At the r2SCAN level, a ZnSiAsP(101) slab (#24) shows a surface energy per unit area of 0.95 J/m².
At the r2SCAN level, a VZr16Pb15O48(111) slab (#1) shows a surface energy per unit area of 0.85 J/m².
At the r2SCAN level, a Ti2Hf(10-11) slab (#191) shows a surface energy per unit area of 2.00 J/m².
According to r2SCAN, an Y2PS(10-17) slab (#166) has a surface energy per unit area of 1.06 J/m².
According to r2SCAN, an AlCsO2(331) slab (#227) has a surface energy per unit area of 1.13 J/m².
At the r2SCAN level, a Fe9Zr2Th(02-21) slab (#166) shows a surface energy per unit area of 2.16 J/m².
At the r2SCAN level, a Ni3Si(213) slab (#139) (non-spin-polarized) shows a surface energy per unit area of 2.22 J/m².
At the r2SCAN level, a Sr3Zr4VAs8O32(42-1) slab (#5) shows a surface energy per unit area of 0.65 J/m².
According to r2SCAN+rVV10, the (100) surface of Rh (Fm-3m) has a surface energy per unit area of 3.08 J/m².
According to r2SCAN, an Al15ScAg16Se8S24(1-32) slab (#1) has a surface energy per unit area of 0.52 J/m².
According to r2SCAN, a Ni5Fe4(105) slab (#139) has a surface energy per unit area of 2.51 J/m².
At the r2SCAN level, the (10-11) surface of Hf2AlC MAX phase (P63/mmc) shows a surface energy per unit area of 2.19 J/m².
According to r2SCAN+rVV10, a GeC6As2H18Cl4(101) slab (#14) has a surface energy per unit area of 0.14 J/m².
According to r2SCAN, a Ga2Zn3Se6(02-21) slab (#146) has a surface energy per unit area of 0.50 J/m².
According to r2SCAN+rVV10, an AlLiGeTe4(121) slab (#82) has a surface energy per unit area of 0.51 J/m².
At the r2SCAN level, a NbTa5C4(100) slab (#12) shows a surface energy per unit area of 2.54 J/m².
According to r2SCAN, an In32RuAs7P24(101) slab (#1) has a surface energy per unit area of 0.64 J/m².
According to r2SCAN+U, the (010) surface of NiTeO4 (P21/c) has a surface energy per unit area of 1.16 J/m².
According to r2SCAN+rVV10, a CrLuB4(010) slab (#65) (non-spin-polarized) has a surface energy per unit area of 3.23 J/m².
At the r2SCAN+rVV10 level, a Th2Ge(110) slab (#140) shows a surface energy per unit area of 1.67 J/m².
At the r2SCAN+U+rVV10 level, a low-temperature V3O5(001) slab shows a surface energy per unit area of 1.42 J/m².
At the r2SCAN+rVV10 level, the (211) surface of CeRh3B (Pm-3m) shows a surface energy per unit area of 2.37 J/m².
At the r2SCAN level, the (001) surface of Ca2MgGe2O7 (P-421m) shows a surface energy per unit area of 0.96 J/m².
According to r2SCAN, a BeZnGe2N4(211) slab (#82) (remark: may be polar) has a surface energy per unit area of 2.36 J/m².